Computed values

We ran RPBE//rev-vdW-DF2 on the dissociation of cyclo[CH2CH2CH2CH2CH2CH2]* into cyclo[CH2CH2CH2CH2CH2CH]* and H* on the Si-terminated (112) surface of tetragonal MoSi2 and found that its energy of the transition state relative to the gas-phase reactant is 1.68 eV.